crystal; system; theory; remark; electronic energy change from isolated reactants to the transition state for tungsten–oxygen bond cleavage [kJ/mol]
wet-etch step in which aqueous OH⁻ breaks the W-O bond of the WO3 cluster model WO2(OH)-OWO2OH; 3 more waters included explicitly, 1 mol dm⁻³ etchant, proceeds by hydrolysis; ωB97M-V/SMD//B3LYP-D4; "this method missed its lab check; the vibrations don't confirm a saddle; includes the metal's uptake of water; the metal may hold too few waters; forms with a further bridge, which can be much lower, were left out"; -171.7